DFT results

monoclinic CdGeO8Sn2Zn2 (#12)
functional: optB88-vdW
remark: doubtful: the cell and its end members may not have kept one structure
mixing enthalpy with respect to Imma CdZnSnO4 and Imma GeZnSnO4: -7.919 meV/atom